| compound | case | functional | remark | initial-state O 1s core-level shift (CLS) from the mean O binding energy in the defect-free film [eV] | change in the atom's initial-state O 1s binding energy on introducing the defect [eV] |
|---|---|---|---|---|---|
| low-density non-crystalline InGaZnO₄ (mass density 5.24 g/cm³) | O atom (bonded to 1 In and 2 Ga; 2.91 Å from the defect) at interstitial H (charge -1; as a hydroxyl; nearest metals Ga at 2.6 Å, In at 2.7 Å, In at 2.7 Å, In at 2.9 Å and Zn at 3.0 Å) | DFT (r2SCAN) | not checked against measurements; a learned potential made the glass; metals trap two of the electrons, and in HSE06 such forms are almost never as stable as charge +1; includes a lasting rearrangement of the glass; without the cell's charged background, about 0.2 eV higher per unit of positive charge; with the core hole its sign may differ | 0.46 | -0.01 |